ordered K0.5Na0.5Br (#123); PET-OMAD-S (machine-learned potential); NaBr–KBr mixing energy (Fm-3m endmembers as reference): 34.80 meV per atom